DFT results

1. W2MoN3 (P4/mmm), rich: N: r2SCAN γ (most stable face and termination, N-rich limit) 1.84 J/m², work function of the most stable termination of the lowest-energy surface in the N-rich limit 3.48 eV
2. N12Nb2Re5W (P321, No. 150): r2SCAN γ (most stable face and termination, N-rich limit) 1.60 J/m², work function of the most stable termination of the lowest-energy surface in the N-rich limit 5.66 eV
3. Al2Mo3N6 (P63/mcm, No. 193), rich: N: r2SCAN γ (most stable face and termination, N-rich limit) 2.52 J/m²
4. N39Nb6Ti30W (P-31m, No. 162), rich: N: r2SCAN γ (most stable face and termination, N-rich limit) 1.98 J/m²
5. Al8Mo11ReN24 (C2): r2SCAN γ (most stable face and termination, N-rich limit) 1.46 J/m², work function of the most stable termination of the lowest-energy surface in the N-rich limit 4.78 eV
6. LaZr5N8 (P21/m), rich: N: r2SCAN γ (most stable face and termination, N-rich limit) 0.95 J/m²
7. N18Re2W9 (P-62m, No. 189), rich: N: r2SCAN γ (most stable face and termination, N-rich limit) 1.49 J/m², work function of the most stable termination of the lowest-energy surface in the N-rich limit 6.95 eV
8. N3Pt2Ta4 (P63/mmc, No. 194), rich: N: PBEsol γ (most stable face and termination, N-rich limit) 1.60 J/m², work function of the most stable termination of the lowest-energy surface in the N-rich limit 4.58 eV
9. Au3N8PdRe4 (P63/mmc, No. 194), rich: N: PBEsol γ (most stable face and termination, N-rich limit) 1.23 J/m², work function of the most stable termination of the lowest-energy surface in the N-rich limit 7.18 eV
10. Zr3AlN (Cmcm): r2SCAN γ (most stable face and termination, N-rich limit) 1.81 J/m², work function of the most stable termination of the lowest-energy surface in the N-rich limit 3.73 eV
11. AsB5Hf2N4Zr6 (P63/mmc, No. 194), rich: N: r2SCAN γ (most stable face and termination, N-rich limit) 1.82 J/m², work function of the most stable termination of the lowest-energy surface in the N-rich limit 5.60 eV
12. N18Ta2W9 (P-62m, No. 189), rich: N: r2SCAN γ (most stable face and termination, N-rich limit) 1.89 J/m², work function of the most stable termination of the lowest-energy surface in the N-rich limit 4.68 eV
13. CuN16Sc7Zr8 (P-3m1, No. 164), rich: N: r2SCAN γ (most stable face and termination, N-rich limit) 1.64 J/m², work function of the most stable termination of the lowest-energy surface in the N-rich limit 6.03 eV
14. B2N2SiZr4 (P-6m2, No. 187), rich: N: r2SCAN γ (most stable face and termination, N-rich limit) 2.08 J/m²